## gas-phase dissociation ScEt2(NH2) → ScEt(NH2) + C2H5
PBE0-D3(BJ)//ωB97X-D3(BJ) results
remark: not checked against measurements
bond dissociation energy at 0 K: 2.74 eV

## Na interstitial defect near the interface between SiO2 and the underlying Si3N4, 1.6 Å into the amorphous SiO2 from interface 2, bonded to 3 O at charge +1
HISS results
remark: one site in one model; shallow levels aren't counted
stable charge across the gap of amorphous Si3N4: 1 e

## amorphous gallium zinc oxide (Ga:Zn = 1:2 in atomic ratio) with interstitial chlorine, at a site where it rests at charge -1 as a chloride ion, with Cl bonded to Zn at 2.29 Å, Zn at 2.59 Å, Zn at 2.78 Å, Zn at 2.79 Å, Fermi level at the conduction band minimum, against ½Cl2
HSE06 (relaxed in HSE06) results
remark: a learned potential made the glass; not checked against measurements; one site in one model; includes a lasting rearrangement of the glass
formation energy (charge -1): -1.31 eV

## tungsten carbide (space group P-6m2), Ga on the C site
PBEsol on r²SCAN geometries results
remark: not checked against measurements
solution energy (against bulk Ga and diamond): 5.81 eV

## Ru-site Be in amorphous Ru50Ti50, site-averaged
RPBE on r²SCAN geometries results
remark: the same calculation in r2SCAN missed its lab check; a learned potential made the glass; sites were chosen for an easy hop of the host's atom
activation energy of the vacancy hop relative to Ru's own (barrier difference less binding): 0.16 eV

## gaseous MgI2, name: magnesium diiodide
binary-encounter-Bethe (BEB) theory on G0W0 levels//ωB97X-D3(BJ) results
remark: not checked against measurements
electron-impact ionization rate coefficient (Maxwellian electrons, kT = 2 eV): 8.1e-16 m³/s
electron-impact ionization rate coefficient (Maxwellian electrons, kT = 3 eV): 5.9e-15 m³/s
electron-impact ionization rate coefficient (Maxwellian electrons, kT = 5 eV): 3.2e-14 m³/s
electron-impact ionization rate coefficient (Maxwellian electrons, kT = 10 eV): 1.3e-13 m³/s

## first transition state in the aqueous cleavage of the Si-N bond of Si(OSi(OH)3)(OH)2-NHSiH3 (a cluster model of nitride with silica on it) by water (helped by NH3), 3 further explicit waters, etchant at 1 mol/L, associative path; at this point: Si-O forms and H transfer
ωB97M-V/SMD//B3LYP-D4 results
Si-N Wiberg bond order (bond to the leaving group): 0.78
intrinsic atomic orbital charge on the central Si: 1.84 e
intrinsic atomic orbital charge on the leaving N: -1.18 e
Si-O Wiberg bond order (forming bond): 0.28

## an O vacancy in amorphous In-Ga-Zn oxide (In:Ga:Zn = 1:1:2), mean over sites
HSE06 + transition-state theory with r²SCAN prefactors results
remark: a learned potential made the glass; not checked against measurements; leaves out hops that are too fast for the theory, which lowers the mean
log10 of the lowest-barrier hop's rate per second (charge +2, the vacancy moves, at 400 °C): 8.0

## CoSn (space group P6/mmm), 1/3[2-1-10](01-10) slip, glide plane in the 1.51 Å interlayer gap
DFT (r2SCAN) results
slip vector length: 5.239 Å

## non-crystalline TiO2, one N2 molecule
r²SCAN+rVV10 results
remark: not checked against measurements; a learned potential made the glass; in some cells the gas only turns or shifts at the saddle, or the barrier is only a lower bound for its path, or a lower path may be missing, or one of the path's saddles is unconfirmed, so the barrier may be too low
barrier to permeation (highest point of the easiest path through the glass, relative to the free gas, median over 5 cells): 3.95 eV
barrier to permeation with zero-point energy (highest point of the easiest path through the glass, relative to the free gas, median over 5 cells): 4.05 eV
barrier to diffusion (highest point of the easiest path through the glass, relative to the lowest site, median over 5 cells): 2.84 eV
barrier to diffusion with zero-point energy (highest point of the easiest path through the glass, relative to the lowest site, median over 5 cells): 2.84 eV

## Si0.5Ge0.5(100)-(2×1), with one H on each dimer atom, etch step (*GeH)(*Si)2SiH + Cl2(g) → (*Si)2SiHCl + *GeHCl (Cl2 breaking the Si-Ge dimer bond), at the Si that starts bonded to H at 1.49, Si at 2.35, Si at 2.36 and Ge at 2.46 Å, whose 2.46 Å bond breaks, 1.22 nm² cell
transition-state theory on HSE06-D3(BJ)//r²SCAN+rVV10 with a ωB97M-V cluster correction results
remark: r2SCAN+rVV10 missed its lab check on barriers; a lower path may exist; for an etchant aimed at that atom, though a free one may go elsewhere; one random arrangement of the alloy
log10 of the rate of crossing the barrier in s⁻¹ (from the gas at 1 Torr, per free site, 25 °C): -9.3
log10 of the rate of crossing the barrier in s⁻¹ (from the gas at 1 Torr, per free site, 250 °C): -4.0
log10 of the rate of crossing the barrier in s⁻¹ (from the gas at 1 Torr, per free site, 600 °C): -1.0
log10 of the rate constant of crossing the barrier in s⁻¹ (from the adsorbed state, 25 °C): -2.4
log10 of the rate constant of crossing the barrier in s⁻¹ (from the adsorbed state, 250 °C): 4.0

## gaseous CaH2, name: calcium dihydride
G0W0@ωB97X-D3(BJ)//ωB97X-D3(BJ) results
remark: not checked against measurements
binding energy of occupied level 2 (counted from the highest, with levels of like energy grouped): 9.6 eV

## Si30C10O55H30 model of organosilicate glass (SiCOH) with a methyl-to-silicon ratio of 1:3, reaction Si-CH3 + CH3OH → Si-OCH3 + CH4 of one molecule with one Si-CH3 bond, for one 1.84 Å Si–C bond selected for low transition-state energy, attacked Si coordinated by 3 O and 1 C, leaving C by 3 H and 1 Si, at 110°, 111° and 112° to the breaking bond
r²SCAN+rVV10 results
remark: the glass is a bond-switching model
zero-point correction to the energy of the molecule beside the bond before it reacts (relative to the free gas and the empty glass): 0.04 eV
zero-point correction to the transition-state energy (relative to the free gas and the empty glass): -0.07 eV
zero-point correction to the reaction energy (from the free gas and the empty glass, with the by-product removed to the gas): -0.01 eV

## In3AlAs4 (space group P-43m), Gd on the Al site, ordered alloy, chemical potentials referenced to the elemental phases
hybrid DFT (HSE06) results
remark: the guest's 4f shell is frozen; not checked against measurements
formation energy with Fermi level in mid gap: -0.58 eV
most stable charge with Fermi level in mid gap: 0.00 e
formation energy with Fermi level at valence band top (charge 0): -0.58 eV

## H3PO4-aided breaking of the Si-Si bond by H2O under aqueous conditions in silicon modeled as the cluster SiH(OH)2-SiH3, microsolvated by 3 additional H2O, c(etchant) = 1 mol/L, direct path without an adduct
B3LYP-D4/C-PCM results
remark: this method missed its lab check
Gibbs energy rise at 25 °C (between the two points that set ωB97M-V's barrier): 107.2 kJ/mol

## gaseous SnF2(OH)2, name: difluorodihydroxotin
G0W0@ωB97X-D3(BJ)//ωB97X-D3(BJ) results
binding energy of occupied level 1 (counted from the highest, with levels of like energy grouped): 13.1 eV

## fully OH-functionalized Si(111), one OH per top-layer atom, Br atom (no bond to the surface; accepting 3 H bonds from O) of reacted HBr (split into Br (with no bond to the surface) and H (on O)), 0.87 nm⁻² coverage
PBEsol ΔSCF on r²SCAN+rVV10 geometries results
remark: not checked against measurements; an idealized termination; other products may be lower
core-level Br 3d5/2 binding-energy shift (relative to Br bonded to H in gaseous HBr): -4.40 eV

## hexagonal La2O3 (space group P-3m1), Ni on La's site, charge -1, spin 1, about C3v symmetry, nucleus: Ni with 4 O at 2.00 to 2.03 Å, part of the defect and with the most spin
hybrid DFT (HSE06) results
remark: not checked against measurements
quadrupole coupling eQVzz/h of ⁶¹Ni: 17.7 MHz
field-gradient asymmetry η: 0.00

## alpha-quartz SiO2 (space group P3221), N on O's site next to interstitial Na, charge -1, spin 1/2, about C1 symmetry, nucleus: O with 2 Si at 1.59 to 1.76 Å and 1 Na at 2.27 Å, 1.76 Å from the atom with the most spin
r²SCAN on HSE06 geometries results
remark: this charge is never the stable one
quadrupole coupling eQVzz/h of ¹⁷O: -4.60 MHz
net spin on the atom (in its Voronoi cell): 0.118 electrons

## amorphous GeO2, one Ar atom, at one cell's bottleneck, in a ring of 7 Ge and 7 O atoms, centred 2.36 Å from the nearest atom of the undisturbed glass, closest contact Ar to O 2.77 Å
r²SCAN+rVV10 results
remark: a learned potential made the glass
length of the hop over the barrier: 6.0 Å
largest net move of an atom of the glass in the hop over the barrier: 0.1 Å
barrier of that single hop from its shallower side (at coarser settings): 0.70 eV
barrier of that single hop from its deeper side (at coarser settings): 0.78 eV

## germanium, vacancy adjacent to Sb at a substitutional site, most stable geometry for each charge state
hybrid DFT (HSE06) results
relaxation volume (charge -2, Fermi level at the valence band top): -9.3 Å³
relaxation volume (charge -2, Fermi level at the conduction band bottom): -25.5 Å³
slope of the formation energy with tensile biaxial strain in the (001) plane (charge -2, Fermi level at the valence band top, minimum over orientations): 34 meV/%
slope of the formation energy with tensile biaxial strain in the (001) plane (charge -2, Fermi level at the valence band top, maximum over orientations): 95 meV/%
slope of the formation energy with tensile strain under uniaxial stress along [110] (charge -2, Fermi level at the valence band top, minimum over orientations): 4 meV/%
slope of the formation energy with tensile strain under uniaxial stress along [110] (charge -2, Fermi level at the valence band top, maximum over orientations): 89 meV/%

## carbon (space group Fd-3m), Rh at a substitutional site, charge 0, spin 1/2, about C3v symmetry, nucleus: C with 4 C at 1.52 to 1.55 Å, 5.44 Å from the atom with the most spin, mean of 3 alike
r²SCAN on HSE06 geometries results
remark: in a test radical the isotropic part was over 25% off the all-electron value
isotropic ¹³C hyperfine coupling a: 12.8 MHz
axial ¹³C hyperfine coupling b (A∥ = a + 2b): 1.18 MHz

## cleavage of the Ga–O bond in the Ga(OH)2(H2O)–OZn(OH)(H2O)2 cluster (a model of In, Ga, Zn or Sn oxide, e.g. IGZO or ITO) by aqueous HCl, with 3 extra explicit solvent waters and 1 molar etchant (already assembled), an alternative to the lowest-lying pathway found, new ligand first attaches to the metal center
PBE0-D3(BJ)/SMD//B3LYP-D4 results
remark: this method missed its lab check; the metal has fewer neighbors than in many solids, so may react far more easily than its film; the metal may hold too few waters; ωB97M-V's barriers on metals are below measured ones; forms with a further bridge, which can be much lower, were left out
Gibbs energy barrier at 25 °C (largest rise from the reactants or any minimum reached first): 51.2 kJ/mol

## corundum (alumina), Zr on the Al site adjacent to Zr on the Al site, charge -2, atom: O with 2 Al at 1.72 to 1.81 Å and 2 Zr at 2.11 to 2.13 Å, 2.1 Å from the defect
PBEsol ΔSCF on r²SCAN geometries results
remark: such values missed their lab check
core-level O 1s binding-energy shift (relative to the perfect crystal): -1.94 eV

## lattice diffusion of Ta in Ru
DFT-PBEsol results
remark: the same calculation in r2SCAN missed its lab check
energy of the substitutional Ta above the most stable state of Ta there: 0.00 eV
energy of the pair of substitutional Ta and a vacancy on Ru sites above the most stable state of Ta there: 2.93 eV

## hafnium silicate (space group I41/amd), H in an interstitial position adjacent to a Si-on-Hf antisite defect, charge 0, spin 1/2, about C1 symmetry, nucleus: Hf with 8 O at 2.07 to 2.27 Å, 6.97 Å from the atom with the most spin
hybrid DFT (HSE06) results
remark: this charge is never the stable one
net spin on the atom (in its Voronoi cell): 0.001 electrons
net d spin on the atom (in its PAW sphere): 0.001 electrons

## gallium arsenide, S on the As site adjacent to a Ga-on-As antisite defect, charge +1, spin 1, about Cs symmetry, nucleus: As with 4 Ga at 2.45 to 2.47 Å, 4.02 Å from the atom with the most spin, mean of 2 alike
hybrid DFT (HSE06) results
remark: the ground state is unsure
quadrupole coupling eQVzz/h of ⁷⁵As: 16.9 MHz
field-gradient asymmetry η: 0.71
net spin on the atom (in its Voronoi cell): 0.065 electrons
net s spin on the atom (in its PAW sphere): 0.002 electrons
net p spin on the atom (in its PAW sphere): 0.036 electrons
net d spin on the atom (in its PAW sphere): 0.001 electrons

## ScAl (space group Pm-3m), free-standing (110) nanofilm (thickness 0.72 nm), 3-atomic-layer-thick film
RPBE on rescaled r²SCAN geometries results
remark: this method missed its lab check on elements' work functions
work function: 3.81 eV

## β-gallium oxide (space group C2/m), O monovacancy adjacent to Ti on the Ga site, mean bond lengths 2.00 Å to the 6 O neighbours of the Ga site and 2.01 Å to the 4 Ga neighbours of the O site, net magnetization 1 μB at charge +2 and 0 μB at charge +1, metastable configuration of charge +1
HISS results
remark: one charge is never the lowest (negative U); it has rearranged away from the named sites; the pair isn't bound at some charges; the host also self-traps holes; such values missed their lab check
vertical emission energy if radiative (hole capture at charge +1): 1.87 eV

## amorphous Ga-Zn oxide (Ga:Zn = 2:1), Ga atom (neighbours O at 1.78, 1.85 and 1.86 Å; H at 1.57 Å; nearest metal Zn at 2.83 Å; 1.57 Å from the defect) at an O vacancy holding two H (charge 0; as two H on metals; the missing O was bonded to 2 Ga and 1 Zn; nearest metals Ga at 1.7 Å, Zn at 1.8 Å, Ga at 2.1 Å, Ga at 3.0 Å and Ga at 3.3 Å)
DFT (r2SCAN) results
remark: not checked against measurements; a learned potential made the glass; with the core hole its sign may differ
initial-state Ga 1s binding-energy shift (relative to its element's mean in the defect-free film): -0.55 eV
initial-state Ga 1s binding-energy shift (relative to the same atom without the defect): -0.12 eV

## amorphous InGaO_x (In/Ga = 2/1), Ga atom (bonded to 5 O at 1.86 to 2.08 Å) (the higher in coupling of 2 such), defect-free, melt-quenched sample 4
HSE06 on r²SCAN geometries results
remark: such values missed their lab check; a learned potential made the glass
quadrupole coupling C_Q of ⁷¹Ga: -24.8 MHz

## surface reaction CHOH* → CH* + OH* on tetragonal MoSi2(110) (Mo/Si termination)
rev-vdW-DF2 results
remark: this method missed its lab check
activation barrier from the adsorbed reactant: 0.10 eV